DFT results

[DFT-HSE06] MgAg2GeTe4 (space group Ama2): formation energy = -0.4 eV/atom
[DFT-PBEsol] Pb8S3O2SeTe2 (space group #25): mean atomic volume = 27 Å^3/atom